{"formula": "Ti5Ga3O", "sg": "P6_3/mcm, #193", "xc": "DFT-r2SCAN", "V/N [Å3/atom]": 14.4}
{"formula": "MnSeO3", "sg": "P2_1/c, #14", "xc": "r²SCAN+U shifted to the HSE06 gap", "direct absorption onset at α = 1 μm⁻¹ [eV]": 4.47, "computed optical absorption onset relative to Eg [eV]": 0.15, "direct absorption onset at α = 10 μm⁻¹ [eV]": 5.15, "direct absorption coefficient at 589 nm [per μm]": 0.00, "ideal solar cell efficiency η (thickness L = 0.5 μm, direct absorption) [%]": 0.0}
{"formula": "ordered CdTe0.5Se0.5", "sg": "P-4m2, #115", "xc": "r²SCAN+rVV10", "Se 4p PDOS per atom integrated over occupied states": 5.2, "band center ε_4p − E_VBM of occupied Se states [eV]": -2.28}
{"formula": "Sr2NiSi3", "sg": "Fmmm, #69", "xc": "DFT-r2SCAN", "Fermi-level density of states [per eV per atom]": 0.40}
{"formula": "RaSrBiI", "sg": "R3m, #160", "xc": "r²SCAN+rVV10", "computed direct gap Eg^dir [eV]": 1.35, "computed band gap including spin-orbit coupling [eV]": 0.76}
{"formula": "Cs2BaCu2Cl6", "sg": "C2/m, #12", "xc": "DFT-HSE06", "computed direct gap Eg^dir [eV]": 4.24, "computed band gap including spin-orbit coupling [eV]": 4.15}
{"formula": "C8H10FeO4", "sg": "P-1, #2", "xc": "r²SCAN+rVV10", "max. atomic-sphere spin moment ms [Bohr magnetons]": 3.44}
{"formula": "Ra3Nb2S7", "sg": "I4/mmm, #139", "xc": "r²SCAN+rVV10", "ε″ (interband, 0.5 eV)": 0.66, "ε″ (interband, 0.75 eV)": 3.6, "ε″ (interband, 1 eV)": 15, "ε″ (interband, 1.25 eV)": 3.6, "ε″ (interband, 1.5 eV)": 0.43, "ε″ (interband, 2 eV)": 2.7}